tetragonal Al3Zr [No. 139], aluminum on the zirconium site, D0_23 structure by r2SCAN + dilute-defect thermodynamics (remark: not checked against measurements) => effective formation energy at low temperature (stoichiometric crystal) 2.10 eV
Ir(111), with a quarter layer of O in fcc hollows (2×2), C atom (bonded to 3 H and N; one of 8 alike) of intact adsorbed Hf(NMe2)4, coverage 0.98 per nm² by RPBE ΔSCF on r2SCAN+rVV10 geometries (remark: its lab check passed, but had no case like this) => core-level C 1s binding energy (from the Fermi level, calibrated to one measured line) 284.45 eV
near-interfacial V_O in an amorphous HfO2/InGa3Zn2O8 bilayer, both layers amorphous, layer: amorphous HfO2, distance from interface 2: 0.9 Å, bonded atoms: 2 Hf + 1 Zn by DFT-HSE06 (remark: one site in one model; one charge is only metastable; not converged with the cell's size; a lower structure may be missing; this method missed its lab check) => transition level above valence band of amorphous HfO2 (+2/0) 3.25 eV, transition level below conduction band of amorphous HfO2 (+2/0) 2.30 eV
the aqueous oxidation of the Si-H bond of SiH2F-H by HO2⁻, 3 further explicit waters, etchant at 1 mol/L, multistep oxidation by ωB97M-V/SMD//B3LYP-D4 (remark: this method missed its lab check; in ωB97M-V/SMD it lies below a neighboring minimum, so is no barrier from that side) => Gibbs energy of the first transition state relative to the separated reactants (Si-O forms, 25 °C) 19.9 kJ/mol